DFT results

Formula; Space group; Functional; Density [g/cm³]; E_hull (compound itself excluded from the hull) [meV per atom]; Cohesive energy [eV/atom]; Density of states at the Fermi level [per eV per atom]
NNi3Sn; Pm-3m; r²SCAN; 8.87; 103; 4.41; 0.73